When a 2D sheet of ordered In0.5Ga0.5S0.5Se0.5 in #156 (1L) is calculated with PBE+D3(BJ), the average nearest-neighbour interatomic distance is 2.514 Å, the z_max − z_min of the atomic positions is 5.052 Å and the lattice parameter a is 3.798 Å.

When the Hg3Se2Te (010) surface in #44 (20.4 Å thin film) is calculated with GGA-PBE, the average nearest-neighbour interatomic distance is 2.708 Å, the geometric slab thickness excluding atomic radii is 18.55 Å and the shortest interatomic distance is 2.657 Å.

We ran GGA-PBEsol on the (001) face of Fe (iron) in #225 (5.1 Å thin film) (remark: doubtful) and found that its average nearest-neighbour interatomic distance is 2.369 Å, its geometric slab thickness excluding atomic radii is 3.296 Å and its shortest interatomic distance is 2.369 Å.

When the (100) surface of CrB-type CaSi in Cmcm (13.5 Å film) is calculated with GGA-PBEsol, the average nearest-neighbour interatomic distance is 2.725 Å, the geometric slab thickness excluding atomic radii is 11.30 Å and the shortest interatomic distance is 2.364 Å.